First-principles data

Formula, System, Functional, Remark, log10 of the uptake selectivity for W(110) over Si₃N₄ (ratio of rates) at 150 °C, log10 of the uptake selectivity for W(110) over Si₃N₄ (ratio of rates) at 250 °C, log10 of the uptake selectivity for W(110) over Si₃N₄ (ratio of rates) at 350 °C
"bare W(110) vs. amorphous Si₃N₄ (4.3 nm⁻² NH₂, 4.3 nm⁻² NH)", "initial uptake of tetrakis(dimethylamido)hafnium after the inhibitor benzaldehyde (100 Pa; a full layer wherever it stays), precursor pressure at the surface 10 Pa", transition-state theory on optB88-vdW//r2SCAN+rVV10 (no better than guessing on published processes), "r2SCAN+rVV10 missed its lab check on sticking probabilities; first steps on ideal surfaces, not a film's selectivity; one patch of a glass that a learned potential made; the slab has a lower form; this approach missed its lab check on selectivity; uptake on W(110) may be too high", -4.5, -4.0, -3.4